r2SCAN+rVV10 predicts that KZnAs (space group No. 194) has a modulus of rigidity (G) of 28 GPa and a Young's modulus of 67 GPa.
r2SCAN+rVV10 predicts that Bi2Sn3Te2S4 (space group No. 166) has a net magnetic moment μ of 0.0 μ_B/atom.